[r2SCAN meta-GGA] GaPdRuZr (I-4m2): cell volume per atom = 16 Å³/atom
[HSE06 hybrid DFT] RuYNaH₆ (F-43m): computed lowest direct bandgap = 3.997 eV
[r2SCAN+rVV10] ZnAlV₆ (Pm-3): density of states within about 0.2 eV of the Fermi energy = 1.737 states/eV per atom
[r2SCAN meta-GGA] TaLuSe₄ (P2/c): cell volume per atom = 24 Å³/atom
[SevenNet-0 (machine-learned potential)] ZrCd₂O₄ (Imma): arithmetic mean of the Voigt and Reuss shear moduli = 34.51 GPa, modulus of elasticity (Hill average) = 94.31 GPa, Poisson's ratio νH in the Hill approximation = 0.366, longitudinal sound speed in the polycrystalline material = 5.189 km s⁻¹, transverse sound velocity vt of the polycrystalline aggregate = 2.383 km s⁻¹, θD^el = 325.4 K
[GAM] ZnAu₄Al₃ (P4/mmm): E_f = -0.1 eV/atom
[HSE06 hybrid DFT] Al₄CuPtRh₂ (R-3m): bulk modulus = 190 GPa
[r2SCAN meta-GGA] Al₅In₂N₄As₃ (Cm), fixed In₂Ga₅N₄As₃ cell: mean NN distance = 2.081 Å, average Al-site bond length (first coordination sphere) = 1.991 Å